{"formula": "gas-phase dissociative ionization e⁻ + Nb(NtBu)F → NbF + NtBu⁺ (rearranged) + 2 e⁻", "xc": "ωB97M-V//ωB97X-D3(BJ)", "remark": "not checked against measurements", "thermochemical threshold energy at 0 K [eV]": 11.22}
{"formula": "Zn-Zr co-doped wurtzite AlN with 8.33% Zn and 8.33% Zr on the cation sites", "case": "cell and ions relaxed to zero stress, single Al40Zn4Zr4N48 SQS cell", "xc": "LDA", "remark": "the same calculation in r2SCAN+rVV10 missed its lab check", "optical permittivity perpendicular to c": 5.04, "optical permittivity along c": 5.36}